Simulation summary

LiPtIn2 intermetallic (Fm-3m)
functional: r²SCAN+rVV10
density: 10.38 g/cm^3
decomposition energy ΔEd (compound minus competing phases): 13 meV per atom
cohesive energy of the solid: 3.85 eV atom⁻¹
density of states at the Fermi energy: 0.22 per eV per atom